Calculated properties

r2SCAN+D4 run on Sr2CdPAs [Cmc21] finished: formation energy = -1.1 eV/atom